DFT results

[r2SCAN] BaCu2Sb2 in I4/mmm: spin polarisation of the current, negative for the minority spin = 0.0 %, lowest plasma frequency of any direction = 1.62 eV, highest plasma frequency of any direction = 4.39 eV, resistivity times mean free path = 29.3 10⁻¹⁶ Ω m², resistivity times mean free path, along the best axis = 21.6 10⁻¹⁶ Ω m², resistivity times mean free path, along the worst axis = 105.8 10⁻¹⁶ Ω m²
[r2SCAN+rVV10] La4B2N5 in C2/m, monoclinic: spin polarisation of the current, negative for the minority spin = 0.0 %, root-mean-square Fermi velocity = 4.56 10⁵ m/s, lowest plasma frequency of any direction = 1.07 eV, resistivity times mean free path = 56.9 10⁻¹⁶ Ω m², resistivity times mean free path, along the best axis = 29.1 10⁻¹⁶ Ω m², resistivity times mean free path, along the worst axis = 175.5 10⁻¹⁶ Ω m²
[r2SCAN] Ra5Ge3 in I4/mcm, tetragonal: spin polarisation of the current, negative for the minority spin = 0.0 %, lowest plasma frequency of any direction = 1.18 eV, highest plasma frequency of any direction = 1.90 eV, resistivity times mean free path = 72.9 10⁻¹⁶ Ω m², resistivity times mean free path, along the best axis = 60.0 10⁻¹⁶ Ω m², resistivity times mean free path, along the worst axis = 128.1 10⁻¹⁶ Ω m²
[PBEsol] Li3Ba4Ge3As2 in Pmm2: spin polarisation of the current, negative for the minority spin = 0.0 %, ratio of the middle to the lowest plasma frequency = 4.7